Simulation summary

Within PBEsol on HSE06 geometries, the (Ca_{Ga}–Zn_{Ga}) defect complex in wurtzite gallium nitride (charge state -1, total spin 1/2, point group approx. Cs) is found to have a net spin on all the Ca atoms of 0.04 electrons, a net spin on all the Ga atoms of 0.00 electrons, a net spin on all the N atoms of 0.93 electrons and a net spin on all the Zn atoms of 0.03 electrons. The (Ca_{Y}–Ge_{Y}) defect complex in cubic yttrium oxide (charge +2, spin 1, on the Y site with 6 O at a mean 2.28 Å and the Y site with 6 O at a mean 2.28 Å, about C1 symmetry) was studied in PBEsol on HSE06 geometries, where its net spin on all the Ca atoms equals 0.00 electrons, its net spin on all the Ge atoms equals -0.01 electrons, its net spin on all the O atoms equals 2.05 electrons and its net spin on all the Y atoms equals -0.04 electrons.